DFT results

formula	space group	theory	mass density [g cm⁻³]	energy relative to competing phases [meV/atom]	atomization energy per atom [eV atom⁻¹]	DOS at the Fermi level [per eV per atom]
Ag-In compound AgIn<sub>3</sub>	Pm-3m	r2SCAN	8.04	100	2.47	0.44
titanium ruthenium antimonide (Ti<sub>5</sub>Ru<sub>6</sub>Sb<sub>3</sub>)	R3m	r2SCAN	8.53	64	5.55	0.51